DFT results

formula, space group, case, method, remark, result
RbUO3Cl, P2_1/m, -, DFT (LDA), doubtful: it includes the strain energy of another functional's geometry, formation energy per atom -2.93 eV/atom
Ga2B4As3Sb3, P3m1, -, evGW0@r2SCAN, -, theoretical bandgap 0.99 eV
carbon diselenide (CSe2), R-3c, at 1 GPa, rVV10, -, theoretical smallest valence-to-conduction band gap at the same k-point 1.743 eV
HfCo4Ge6, I-42m, +1% uniaxial strain along [110], DFT-PBEsol, -, theoretical bandgap 0.00 eV
Ag2SnSe2Te, Cmc2_1, at 0.5 GPa, r2SCANh, -, theoretical smallest valence-to-conduction band gap at the same k-point 0.691 eV
Ca2Ni2O5, P4/mmm, -, AM05, -, electronic DOS in a window of about ±0.2 eV centered on the Fermi energy 0.742 states/eV per atom
TiPd2O6, P-31m, -, MACE-MPA-0+D3(BJ) (machine-learned potential), -, formation energy per atom -1.32 eV/atom
Ca4BiSe2Cl, I4/mmm, -, DFT-r2SCAN, -, formation energy per atom -1.95 eV/atom
In7As4Sb3, R3, -, SevenNet-l3i5 (machine-learned potential), -, bulk modulus 42 GPa
Ti2ZnBr4, C2/m, -, HSE12s, -, theoretical bandgap 0.30 eV
RhCo4Ga5, P4/mmm, -1% uniaxial strain along [001], DFT-r2SCAN, doubtful, strain energy 0.278 meV per atom; axial stress under uniaxial loading (tensile positive) -0.766 GPa
Cd2OSe, P4/nmm, on the lattice of Ca2OSe, MS1, -, electronic DOS in a window of about ±0.2 eV centered on the Fermi energy 0.237 states/eV per atom